r²SCAN gives ordered Ba1.5Sr0.5NiPO6 in P-4m2 a N(E) within ~0.4 eV of E_F of 0.444 states/eV per atom, a spin polarisation in the vicinity of the Fermi level of -66.66 % and a maximum site-projected spin moment of 1.743 Bohr magnetons.

rev-vdW-DF2 gives In2Ga4SeS5 in Cm (+3.6% shear strain between [010] and [100]) an orientationally averaged effective hole mass (harmonic average) of 0.287 m₀, an E_strain of 1.526 meV atom⁻¹ and a shearing stress (τ) of 0.561 GPa.

r²SCAN predicts that ordered BaZn3.5Cd0.5 in P-4m2 (ε_[110] = -2%, uniaxial) has an average transverse strain of 0.951 %.

r2SCAN50 predicts that MoAsF6 in R-3 has a calculated E_g of 7.37 eV.